trigonal ZnCdMgS3 (space group P3m1), +2.4% biaxial strain in the (0001) plane, other dimensions held / DFT (PBE) / harmonic average of the effective mass of holes over crystal directions 0.506 m0 / energy relative to the unstrained structure 9.781 meV/atom / average in-plane normal stress (+ tensile, − compressive) 2.898 GPa
olivine-type SnMg2S4, +2.4% uniaxial strain along [010], other dimensions held / DFT (PBE) / harmonic average of the effective mass of holes over crystal directions 0.987 m0 / energy relative to the unstrained structure 2.875 meV/atom / applied uniaxial stress (σ > 0 for tension) 1.757 GPa